{"formula": "AgPS", "sg": "Pnma", "xc": "r2SCAN+U", "volume per atom [Å^3/atom]": 21}
{"formula": "Ag₂ZnSiTe₄", "sg": "I4̄", "case": "carriers: electrons", "xc": "HSE06 with spin-orbit coupling where it matters, over all directions", "electron effective mass m* [m₀]": 0.14}